{"formula": "a-InGaO (In:Ga = 1:1)", "case": "In atom (with a share of the trapped electrons; neighbours O at 2.11, 2.16, 2.19 and 2.44 Å; nearest metal Ga at 2.57 Å; 1.87 Å from the defect) at an O vacancy with one H 2.4 Å away (charge -1; as H on metal; the missing O was bonded to 1 In and 2 Ga; the metals nearest to the vacant site are Ga at 1.3 Å, In at 1.9 Å, Ga at 2.2 Å, Ga at 3.6 Å and In at 3.6 Å)", "xc": "r2SCAN ΔSCF", "remark": "not checked against measurements; a learned potential made the glass; metals trap two of the electrons, and in HSE06 such forms are almost never as stable as charge +1; without the cell's charged background, about 0.2 eV higher per unit of positive charge", "core-electron binding energy shift ΔCEBE of In 3d from the In mean in the defect-free film [eV]": -0.48}